Relaxed structures from a DFT study of a free-standing 0.35 nm thick (111) film of AuAl2 (Fm-3m); 3 atomic layers, both faces Al-terminated and cut 0.87 Å above the next Au layer

They can include metastable forms, forms that only their symmetry keeps from distorting, and reference structures, such as a clean host or a free molecule. Many lattices were held, and may come from another functional.

A film (2 Al and 1 Au atoms), relaxed in PBEsol:
3
Lattice="4.2457 0 0 2.1228 3.6769 0 0 0 16.7" pbc="T T F"
Al 4.246 2.451 7.711
Au 2.123 1.226 8.35
Al 0 0 8.989

A film (2 Al and 1 Au atoms), relaxed in r2SCAN:
3
Lattice="4.2457 0 0 2.1228 3.6769 0 0 0 16.7" pbc="T T F"
Al 4.246 2.451 7.783
Au 2.123 1.226 8.35
Al 0 0 8.917
